DFT results

| crystal | symmetry | case | method | remark | result |
|---|---|---|---|---|---|
| Al2 As1 B2 N3 | Pmm2, #25 | - | SevenNet-l3i5 (machine-learned potential) | doubtful: it relaxed to a cell whose proportions differ from the given one's by over 8% | Hill shear modulus 56.58 GPa; modulus of elasticity (Hill average) 149.3 GPa; ν_VRH 0.320; vL (polycrystal) 7.383 km s⁻¹; transverse sound velocity vt of the polycrystalline aggregate 3.802 km s⁻¹; Debye temperature ΘD from the average sound velocity 584.3 K |
| Ag5 Sn1 | C2, #5 | - | MACE-MPA-0 (machine-learned potential) | without LO-TO splitting | highest-frequency Γ mode without LO–TO splitting 133 1/cm |
| Cs1 Ga1 Se2 | C2/c, #15 | external pressure of 1 GPa | PBEsol | - | mean atomic volume 31.1 Å3/atom |
| Cl2 Cs2 I2 Mg1 | I4/mmm, #139 | - | LDA | without LO-TO splitting | highest-frequency Γ mode without LO–TO splitting 225 1/cm |